thermal ALD of Ir on Ir(111) from IrCl(CO)3, then O2, doses: 10 Pa for 2 s then 100 Pa for 10 s, with 5 s purges
functional: a mean-field microkinetic model on rev-vdW-DF2 (worse than guessing on published processes)
remark: this model missed its lab check; the model has no sink for the precursor's carbon, so any that stays limits growth; by-products leave only because the model's crowding weakens their binding; unlimited, CVD-like growth from an endless supply of gas; the outcome rests on a by-product's vapour pressure, which is very unsure
net Ir GPC at 400 °C: 2200 atoms/nm²